DFT results

FePt (P4/mmm), on the lattice of TaPt by GGA-PBEsol (remark: without LO-TO splitting) → highest zone-center phonon 129 cm-1
RuPtAl2 (P4/mmm) by optPBE-vdW (remark: without LO-TO splitting) → highest zone-center phonon 318 cm-1
YCuS2 (P2/m) by GGA-PBEsol → bulk modulus 74 GPa
Pt2AuCu (P4/mmm) by r²SCAN → lattice constant a 2.786 Å, lattice constant c 7.677 Å, density 18.13 g/cm³, mean distance to the nearest neighbour 2.662 Å
SrMgAsCl (R3m) by PET-OMat-S (machine-learned potential) → volume 29 Å³/atom
Hf2VCN2 (Cm), keeping the Nb2VCN2 lattice by GGA-PBEsol (remark: doubtful) → electron-phonon coupling constant λ 1.124, electrons' mean free path at 300 K 1.205 nm
NiPtPd8Bi2 (C2/m), at 1.5 GPa by r²SCAN → volume 16 Å³/atom
HfNbN2 (Pmma) by r²SCAN → volume 11 Å³/atom